When W12Si23Bi4As (I4/mmm) is calculated with DFT-r2SCAN, the net magnetic moment is 0.0 μB per atom.

When tetragonal PtSe (P4_2/mbc, no. 135) is calculated with DFT-HSE06, the net magnetic moment is 0.0 μB per atom.

When cubic Nb3TiSr4O12 (Im-3m, no. 229) is calculated with DFT-r2SCAN, the net magnetic moment is 0.0 μB per atom.

When orthorhombic ThSc2O4 (Cmcm, no. 63) is calculated with DFT-r2SCAN, the net magnetic moment is 0.0 μB per atom.

We ran r2SCAN+rVV10 on trigonal In2C3Te3 (P-3m1, no. 164) and found that its net magnetic moment is 0.0 μB per atom.

When trigonal OsRuP8 (P-31c, no. 163) is calculated with DFT-r2SCAN, the net magnetic moment is 0.0 μB per atom.

When triclinic ReTe2 (P-1, no. 2) is calculated with vdW-DF-cx, the net magnetic moment is 0.0 μB per atom.

When RbRu(CN)3 (Fm-3m) is calculated with r2SCAN+rVV10, the net magnetic moment is 0.0 μB per atom.